Computed values

We ran r²SCAN+rVV10 on SiH3(NiPr2) over a complete fcc-hollow H adlayer on Ru(0001) (intact molecule, surface coverage 0.99 nm^-2) and found that its Bader net charge on the adsorbed molecule or its fragments is 0.03 e and its change in work function on adsorption (ΔΦ) is -0.02 eV.